According to r2SCAN meta-GGA, the (001) surface of Ti4In2C [I41/amd] (6.4 Å film) has a WF of 3.97 eV.

At the r2SCAN+SOC level, Nb7Rh6 [No. 166] shows a computed Eg of 0.00 eV.

At the HSE06 hybrid DFT level, Li on the Si site (Li(Si)) in BaSi2 [No. 191] (1 in 24) shows a density of states N(E) averaged over approximately EF ± 0.4 eV of 0.363 states/eV per atom.

According to HSE06 hybrid DFT, a neutral In vacancy (site 1 of 3) in In5AlAs6 [P-1] (36-atom cell) has a density of states N(E) averaged over approximately EF ± 0.4 eV of 0.301 states/eV per atom.

According to HSE06 hybrid DFT, a (110)-oriented slab of Rh4Pt5 (about 12 Å thick ({100} on the underlying cubic axes)) has a WF of 5.56 eV.

At the PET-OMat-S (machine-learned potential) level, a neutral Fe vacancy in SrFe2PAs [I4mm] (25-atom cell, from the pure elements) shows a formation energy of 0.90 eV.

In experiments on ZnMoO4 (P-1), the formation enthalpy is -1139.7 kJ/mol. At the rVV10 level, ZnMoO4 [No. 15] shows a formation energy of -1.94 eV per atom.

According to HSE06 hybrid DFT, Ag6Al [No. 148] has a density of states N(E) averaged over approximately EF ± 0.2 eV of 0.260 states/eV per atom.

At the rev-vdW-DF2 level, RhPd2Cu5 [No. 139] shows a density of states N(E) averaged over approximately EF ± 0.4 eV of 0.923 states/eV per atom.

According to GGA-PBEsol, the (110) surface of TiMoC [I41md] (4.5 Å film) has a computed Eg of 0.00 eV.

According to PBEsol+D3, Ga on the Bi site (Ga(Bi)) in Bi2O2Se [No. 139] (25% Ga) has a computed largest spacing between adjacent energy levels near the Fermi level of 0.324 eV and a computed highest occupied to lowest unoccupied eigenvalue gap of 0.324 eV.

According to GGA-PBEsol, Al on the Ge site (Al(Ge)) (site 3 of 4) in Ge4C [No. 166] (1 in 24) has an a of 3.680 angstrom, a lattice constant c of 46.48 angstrom, a ⟨dNN⟩ (dopant site, 4-fold coordination) of 2.279 angstrom and an atomic volume change ΔΩ/Ω0 of -0.927 %.

According to GGA-PBEsol, Lu on the U site (Lu(U)) in UAu2Al2 [No. 67] (1 in 6) (remark: not the ground state) has a density of states N(E) averaged over approximately EF ± 0.4 eV of 1.462 states/eV per atom, a spin polarization around the Fermi energy of 63.85 %, a cell spin magnetic moment of 12.09 μ_B and a highest spin moment of any atom of 2.220 μ_B.

According to BEEF-vdW, a neutral Pb monovacancy (V(Pb)) in YbPb [No. 123] (32-atom cell) (remark: doubtful) has a density of states N(E) averaged over approximately EF ± 0.4 eV of 0.448 states/eV per atom.

At the r2SCAN meta-GGA level, a (110)-oriented ordered LaIn0.5Ga0.5 surface [No. 123] (8.0 Å film) shows a mean nearest-neighbour distance of 3.248 angstrom, a film thickness (nucleus to nucleus) of 5.707 angstrom and a shortest nearest-neighbor distance of 3.166 angstrom.

At the r2SCAN meta-GGA level, BaSrCrO4 [No. 11] (remark: doubtful) shows a direction-averaged hole mass mh (harmonic mean) of 4.823 m_e.

According to r2SCAN meta-GGA, P on the As site (P(As)) in ordered Hf2BiSb0.5As0.5 [No. 164] (1 in 4) has a density of states N(E) averaged over approximately EF ± 0.4 eV of 0.312 states/eV per atom.

According to r2SCAN meta-GGA, a (001)-oriented Pt2Ni8Ga surface [No. 12] (10.9 Å film) has a WF of 4.68 eV.

At the GGA-PBEsol level, a neutral S-on-Se antisite defect (S(Se)) in AgIn5S4Se4 [No. 111] (28-atom cell, from the pure elements) shows a formation energy of -0.11 eV.

At the r2SCAN meta-GGA level, the (110) surface of SrCuMnSe3 [Cmcm] (3.7 Å film) shows an EA of 4.62 eV.

At the r2SCAN meta-GGA level, a (11-20)-oriented SrMgAu2Ge2 surface [No. 164] (4.4 Å film) shows a mean nearest-neighbour distance of 2.740 angstrom, a film thickness (nucleus to nucleus) of 2.583 angstrom and a shortest nearest-neighbor distance of 2.581 angstrom.

According to HSE06 hybrid DFT, a neutral Ag-on-Zn antisite defect (Ag(Zn)) (site 2 of 3) in Ba2MgAg3Zn4 [No. 115] (30-atom cell, from the pure elements) (remark: doubtful: it includes the strain energy of another functional's geometry) has a formation energy of -0.04 eV.

At the HSE06 hybrid DFT level, a (110)-oriented slab of YbIr (about 12 Å thick, with Ag for the outermost Ir) shows a density of states N(E) averaged over approximately EF ± 0.2 eV of 0.595 states/eV per atom.

At the GGA-PBEsol level, Nb4WC2N3 [No. 156] shows a formation energy of -0.75 eV per atom.